First-principles data

Cs₂AgYI₆ in Fm3̄m, #225 / r2SCAN+rVV10 / barycentre of the filled part of the I 5p band referenced to the valence band edge E_v: -1.45 eV